DFT results

At the DD-PBE0 on HSE06 geometries level, a Co interstitial in wurtzite gallium mononitride (space group P6_3mc, no. 186) (charge +1, spin 1, about C3v symmetry, nucleus: Ga with 4 N at 1.94 to 1.96 Å, 3.81 Å from the atom with the most spin, mean of 3 alike) shows a ⁶⁹Ga quadrupole coupling constant of -2.99 MHz and a ∫(ρ↑ − ρ↓) dV over the atom's Voronoi cell of 0.001 electrons.
At the r2SCAN on HSE06 geometries level, N on O's site in beta-Ga2O3 (space group C2/m) (charge 0, spin 1/2, on the O site with 3 Ga at a mean 1.87 Å, about Cs symmetry, nucleus: Ga with 6 O at 1.94 to 2.09 Å, 3.47 Å from the atom with the most spin) shows a ⁶⁹Ga quadrupole coupling constant of 9.93 MHz and a ∫(ρ↑ − ρ↓) dV over the atom's Voronoi cell of -0.001 electrons.
According to hybrid DFT (HSE06), Pt on the Ga site in indium gallium zinc oxide (space group P2/m, no. 10) (Ga and Zn ordered in rows, charge 0, spin 1/2, about Cs symmetry, nucleus: Ga with 5 O at 1.91 to 2.02 Å, 3.14 Å from the atom with the most spin) has a ⁶⁹Ga quadrupole coupling constant of 15.4 MHz, an asymmetry of the EFG tensor of 0.58, a ∫(ρ↑ − ρ↓) dV over the atom's Voronoi cell of -0.002 electrons, a N_s↑ − N_s↓ in the atom's PAW sphere of -0.001 electrons and a PAW-sphere p spin population of the atom of -0.001 electrons.